Calculated properties

formula, symmetry, functional, result
InGa2PAs2, P3m1, DFT-PBEsol, lattice parameter along the a axis 4.046 Å; c lattice constant 9.981 Å; density 5.106 g/cm^3; ⟨dNN⟩ 2.439 Å
Cu2SiO3, Cmc21, SevenNet-l3i5 (machine-learned potential), lowest zone-centre optic mode frequency (negative when imaginary) 58.08 cm-1